Computed values

* BaSn0.5Nb0.5O3 in No. 221, chemically disordered alloy: r²SCAN atomic volume 14 Å3/atom
* Al2 P4 Sr3 in No. 15: r²SCAN atomic volume 25 Å3/atom
* Zr2InN0.75C0.25 in No. 194, chemically disordered alloy: r²SCAN atomic volume 18 Å3/atom
* Hg0.745Mg0.255S in F-43m, random alloy: r²SCAN+rVV10 atomic volume 25 Å3/atom